compound, system, theory, remark, result
2H polytype of WSe2 (P63/mmc) with antimony replacing 6.25% of the selenium (2.0×10²¹ dopant atoms per cm³), "bulk layered host at its undoped r2SCAN+rVV10 lattice constants, regularly spaced neutral dopants, without spin-orbit effects", LAK on r²SCAN+rVV10 geometries, not checked against measurements; the sampled k-points may miss some valleys, "distance of E_F below the VB edge (undoped host, equal number of holes, jellium countercharge) 0.478 eV"
γ-InSe (R3m) doped with As on 3.12% of the Se sites (5.3×10²⁰ cm⁻³), "no SOC, bulk layered, periodic neutral dopants at the undoped r2SCAN+rVV10 lattice constants, 3m site beside 3 In, lower half of the layer in z", HSE06 on r²SCAN+rVV10 geometries, "not checked against measurements; another form is close in energy, and other methods may prefer it", "distance of E_F below the VB edge (undoped host, equal number of holes, jellium countercharge) 0.333 eV"
AlSb (space group F-43m) doped with Be to 1.1×10²¹ cm⁻³ (6.25% substitution of Al), "periodically repeated neutral impurity, at the pure host's r2SCAN+rVV10 lattice constants, SOC not included", LAK on r²SCAN geometries, not checked against measurements, VBM position above E_F 0.280 eV; CBM position above E_F 1.891 eV
F-43m GaSb host with magnesium incorporated at 3.12% of the gallium lattice positions (5.5×10²⁰ cm⁻³), "periodically repeated neutral impurity, at the pure host's r2SCAN+rVV10 lattice constants, SOC not included", LAK on r²SCAN geometries, not checked against measurements, "distance of E_F below the VB edge (undoped host, equal number of holes, jellium countercharge) 0.254 eV"
F-43m BAs host with beryllium incorporated at 1.56% of the boron lattice positions (5.7×10²⁰ cm⁻³), "periodic neutral impurities, r2SCAN lattice of the undoped host, spin-orbit coupling neglected", HSE06 on r²SCAN geometries, not checked against measurements, "distance of E_F below the VB edge (undoped host, equal number of holes, jellium countercharge) 0.253 eV"
heavily Be-doped GaAlAs2 (P-4m2) with 6.25% substitution on the Al sublattice (6.8×10²⁰ cm⁻³), "ordered alloy, periodically repeated neutral dopants, lattice constants fixed at the undoped r2SCAN values, no SOC", LAK on r²SCAN geometries, not checked against measurements, hole Fermi energy E_v − E_F of the undoped host at equal hole density in the rigid-band approximation 0.185 eV; rigid-band density of states at the Fermi level of the undoped host at the same hole concentration 5.9e+21 per eV per cm³
BP (space group F-43m) doped with C to 2.7×10²¹ cm⁻³ (6.25% substitution of P), "periodic neutral impurities, r2SCAN lattice of the undoped host, spin-orbit coupling neglected", r²SCAN, not checked against measurements, VBM position above E_F 0.549 eV; CBM position above E_F 1.969 eV
AlSb (F-43m) with C on 3.12% of the Sb sites (5.4×10²⁰ cm⁻³), "periodic array of neutral dopants, at the undoped r2SCAN+rVV10 lattice, no spin-orbit coupling", TASK on r²SCAN geometries, not checked against measurements, hole Fermi energy E_v − E_F of the undoped host at equal hole density in the rigid-band approximation 0.181 eV; rigid-band density of states at the Fermi level of the undoped host at the same hole concentration 4.5e+21 per eV per cm³
GaAlAs2 (P-4m2) with Cd on 12.5% of the Ga sites (1.4×10²¹ cm⁻³), "ordered alloy, periodic array of neutral dopants, at the undoped r2SCAN lattice, no spin-orbit coupling", HSE06 on r²SCAN geometries, not checked against measurements, hole Fermi energy E_v − E_F of the undoped host at equal hole density in the rigid-band approximation 0.292 eV; rigid-band density of states at the Fermi level of the undoped host at the same hole concentration 7.4e+21 per eV per cm³
AlSb (F-43m) with C on 6.25% of the Sb sites (1.1×10²¹ cm⁻³), "periodic array of neutral dopants, at the undoped r2SCAN+rVV10 lattice, no spin-orbit coupling", TASK on r²SCAN geometries, not checked against measurements, "distance of E_F below the VB edge (undoped host, equal number of holes, jellium countercharge) 0.283 eV"
GaSb (F-43m) with Mg on 1.56% of the Ga sites (2.7×10²⁰ cm⁻³), "periodic array of neutral dopants, at the undoped r2SCAN+rVV10 lattice, no spin-orbit coupling", LAK on r²SCAN geometries, not checked against measurements, hole Fermi energy E_v − E_F of the undoped host at equal hole density in the rigid-band approximation 0.164 eV; rigid-band density of states at the Fermi level of the undoped host at the same hole concentration 2.6e+21 per eV per cm³
F-43m AlSb host with magnesium incorporated at 1.56% of the aluminum lattice positions (2.7×10²⁰ cm⁻³), "periodically repeated neutral impurity, at the pure host's r2SCAN+rVV10 lattice constants, SOC not included", TASK on r²SCAN geometries, not checked against measurements, VBM position above E_F 0.108 eV; CBM position above E_F 2.167 eV
2H-WSe2 (P63/mmc) with a substitutional Zr_W density of 6.7×10²⁰ cm⁻³ (4.17% of the W sublattice), "bulk layered host at its undoped r2SCAN+rVV10 lattice constants, regularly spaced neutral dopants, without spin-orbit effects", r²SCAN on r²SCAN+rVV10 geometries, not checked against measurements, hole Fermi energy E_v − E_F of the undoped host at equal hole density in the rigid-band approximation 0.391 eV; rigid-band density of states at the Fermi level of the undoped host at the same hole concentration 8.7e+21 per eV per cm³
F-43m ZnSe host with nitrogen incorporated at 1.56% of the selenium lattice positions (3.4×10²⁰ cm⁻³), "periodic neutral impurities, r2SCAN lattice of the undoped host, spin-orbit coupling neglected", LAK on r²SCAN geometries, not checked against measurements, "distance of E_F below the VB edge (undoped host, equal number of holes, jellium countercharge) 0.089 eV"
heavily In-doped Si3Ge (P-4m2) with 3.12% substitution on the Ge sublattice (3.8×10²⁰ cm⁻³), "ordered alloy, periodically repeated neutral dopants, lattice constants fixed at the undoped r2SCAN values, no SOC", LAK on r²SCAN geometries, not checked against measurements, "distance of E_F below the VB edge (undoped host, equal number of holes, jellium countercharge) 0.182 eV"
GaSb (F-43m) with C on 1.56% of the Sb sites (2.7×10²⁰ cm⁻³), "periodic array of neutral dopants, at the undoped r2SCAN+rVV10 lattice, no spin-orbit coupling", r²SCAN, not checked against measurements, "distance of E_F below the VB edge (undoped host, equal number of holes, jellium countercharge) 0.163 eV"
BAs (space group F-43m) doped with Ge to 2.3×10²¹ cm⁻³ (6.25% substitution of As), "periodic neutral impurities, r2SCAN lattice of the undoped host, spin-orbit coupling neglected", LAK on r²SCAN geometries, not checked against measurements, hole Fermi energy E_v − E_F of the undoped host at equal hole density in the rigid-band approximation 0.590 eV; rigid-band density of states at the Fermi level of the undoped host at the same hole concentration 6.5e+21 per eV per cm³
AlP (F-43m) with Zn on 6.25% of the Al sites (1.5×10²¹ cm⁻³), "periodic array of neutral dopants, at the undoped r2SCAN lattice, no spin-orbit coupling", r²SCAN, not checked against measurements, VBM position above E_F 0.175 eV; CBM position above E_F 2.051 eV
AlAs (space group F-43m) doped with Mg to 1.4×10²¹ cm⁻³ (6.25% substitution of Al), "periodic neutral impurities, r2SCAN lattice of the undoped host, spin-orbit coupling neglected", TASK on r²SCAN geometries, not checked against measurements, VBM position above E_F 0.189 eV; CBM position above E_F 2.622 eV
F-43m AlP host with magnesium incorporated at 1.56% of the aluminum lattice positions (3.8×10²⁰ cm⁻³), "periodic neutral impurities, r2SCAN lattice of the undoped host, spin-orbit coupling neglected", r²SCAN, not checked against measurements, hole Fermi energy E_v − E_F of the undoped host at equal hole density in the rigid-band approximation 0.080 eV; rigid-band density of states at the Fermi level of the undoped host at the same hole concentration 6.9e+21 per eV per cm³
ZnSe (space group F-43m) doped with Li to 1.4×10²¹ cm⁻³ (6.25% substitution of Zn), "periodic neutral impurities, r2SCAN lattice of the undoped host, spin-orbit coupling neglected", r²SCAN, not checked against measurements, VBM position above E_F 0.208 eV; CBM position above E_F 2.203 eV
F-43m InSb host with zinc incorporated at 6.25% of the indium lattice positions (9.0×10²⁰ cm⁻³), "periodically repeated neutral impurity, at the pure host's r2SCAN+rVV10 lattice constants, SOC not included", r²SCAN, not checked against measurements, VBM position above E_F 0.299 eV; CBM position above E_F 0.417 eV
heavily Mg-doped GaAlAs2 (P-4m2) with 6.25% substitution on the Al sublattice (6.8×10²⁰ cm⁻³), "ordered alloy, periodically repeated neutral dopants, lattice constants fixed at the undoped r2SCAN values, no SOC", LAK on r²SCAN geometries, not checked against measurements, "distance of E_F below the VB edge (undoped host, equal number of holes, jellium countercharge) 0.185 eV"
3C-SiC (space group F-43m) with 1.56% of the Si atoms replaced by B (7.6×10²⁰ cm⁻³), "periodic neutral impurities, r2SCAN lattice of the undoped host, spin-orbit coupling neglected", HSE06 on r²SCAN geometries, not checked against measurements, VBM position above E_F 0.111 eV; CBM position above E_F 2.274 eV
F-43m GaAs host with calcium incorporated at 3.12% of the gallium lattice positions (6.9×10²⁰ cm⁻³), "periodic neutral impurities, r2SCAN lattice of the undoped host, spin-orbit coupling neglected", HSE06 on r²SCAN geometries, not checked against measurements, hole Fermi energy E_v − E_F of the undoped host at equal hole density in the rigid-band approximation 0.228 eV; rigid-band density of states at the Fermi level of the undoped host at the same hole concentration 4.7e+21 per eV per cm³
GaSb (F-43m) with Ge on 6.25% of the Sb sites (1.1×10²¹ cm⁻³), "periodic array of neutral dopants, at the undoped r2SCAN+rVV10 lattice, no spin-orbit coupling", r²SCAN, not checked against measurements, VBM position above E_F 0.381 eV; CBM position above E_F 0.824 eV
ZnTe (F-43m) with Na on 6.25% of the Zn sites (1.1×10²¹ cm⁻³), "periodic array of neutral dopants, at the undoped r2SCAN+rVV10 lattice, no spin-orbit coupling", TASK on r²SCAN geometries, not checked against measurements, "distance of E_F below the VB edge (undoped host, equal number of holes, jellium countercharge) 0.257 eV"
ZnSe (space group F-43m) doped with Na to 1.4×10²¹ cm⁻³ (6.25% substitution of Zn), "periodic neutral impurities, r2SCAN lattice of the undoped host, spin-orbit coupling neglected", LAK on r²SCAN geometries, not checked against measurements, VBM position above E_F 0.183 eV; CBM position above E_F 2.601 eV
"1.4×10²¹ cm⁻³ Cd-doped GaAlAs2 (P-4m2 host, Al-site dopant fraction 12.5%)", "ordered alloy, periodically repeated neutral dopants, lattice constants fixed at the undoped r2SCAN values, no SOC", HSE06 on r²SCAN geometries, not checked against measurements, "distance of E_F below the VB edge (undoped host, equal number of holes, jellium countercharge) 0.297 eV"
2H-MoS2 (P63/mmc) with a substitutional As_S density of 5.8×10²⁰ cm⁻³ (1.56% of the S sublattice), "bulk layered host at its undoped r2SCAN+rVV10 lattice constants, regularly spaced neutral dopants, without spin-orbit effects", TASK on r²SCAN+rVV10 geometries, not checked against measurements, VBM position above E_F 0.309 eV; CBM position above E_F 1.482 eV
InAlP2 (P-4m2) with Zn on 3.12% of the In sites (3.4×10²⁰ cm⁻³), "ordered alloy, periodic array of neutral dopants, at the undoped r2SCAN lattice, no spin-orbit coupling", TASK on r²SCAN geometries, not checked against measurements, "distance of E_F below the VB edge (undoped host, equal number of holes, jellium countercharge) 0.155 eV"
GaAlAs2 (P-4m2) with Zn on 12.5% of the Al sites (1.4×10²¹ cm⁻³), "ordered alloy, periodic array of neutral dopants, at the undoped r2SCAN lattice, no spin-orbit coupling", LAK on r²SCAN geometries, not checked against measurements, "distance of E_F below the VB edge (undoped host, equal number of holes, jellium countercharge) 0.284 eV"